Simulation summary

| Crystal | Space group | Theory | Result |
|---|---|---|---|
| cubic Sc16Se15N | Im-3m | DFT (r2SCAN) | a 10.85 angstrom |
| monoclinic Po2Bi2Se | C2/m | r²SCAN+D3(BJ) | a 7.566 angstrom; b lattice parameter 4.369 angstrom; c-axis length 10.61 angstrom; D_calc 8.915 g/cm³; mean nearest-neighbour (NN) spacing 3.110 angstrom; mean bond length at the Bi site for 6-fold coordination 3.112 angstrom |